| Compound | Space group | System | Theory | Remark | Workfunction [eV] |
|---|---|---|---|---|---|
| MoRh2Al | P4/mmm | (110) surface, 9.9 Å film | vdW-DF-cx | - | 4.76 |
| TiRu | - | slab model of the (110) surface, ~9 Å thick, outermost Ti replaced by Fe | DFT (PBEsol) | - | 4.77 |
| tetragonal Ir2Rh (001) | #141 | slab thickness = 17.2 Å | optB88-vdW | - | 5.52 |
| trigonal TiV3C2P2 (11-20) | #156 | slab thickness = 7.6 Å | r2SCAN meta-GGA | - | 4.43 |
| trigonal BaV2CoO8 (10-10) | #147 | slab thickness = 13.4 Å | DFT (PBEsol) | - | 6.72 |
| Eu5Pd2 | C2/c | (001) surface, 7.6 Å film | r2SCAN meta-GGA | - | 2.84 |
| orthorhombic CaRhSn2 (001) | #63 | slab thickness = 7.5 Å | r²SCAN+SOC | - | 4.02 |
| La4HfAs5 | I4 | (100) surface, 14.1 Å film | HSE06 hybrid DFT | - | 3.24 |
| Mg2YAg | F-43m | (110) surface, 7.4 Å film | r²SCAN+D3(BJ)+SOC | - | 3.62 |
| MgYPt2 | - | (110) film, about 7 Å thick, with Al for the outermost Mg | HSE03+SOC | doubtful | 3.70 |
| tetragonal SrLa2 (110) | #139 | slab thickness = 10.6 Å | r2SCAN meta-GGA | - | 2.60 |
| tetragonal Mg2Pd (100) | #140 | slab thickness = 6.3 Å | HISS | - | 3.33 |
| cubic PdCuAl2 (110) | #225 | slab thickness = 12.7 Å | r2SCAN meta-GGA | - | 4.79 |
| orthorhombic Ba2Pt3 (110) | #64 | slab thickness = 9.7 Å | AM05 | - | 2.01 |
| rhombohedral Ru3RhCo3 (11-20) | #160 | slab thickness = 6.5 Å | DFT (PBEsol) | - | 4.58 |
| cubic PdAgZnIn (110) | #216 | slab thickness = 6.8 Å | DFT (PBEsol) | - | 4.52 |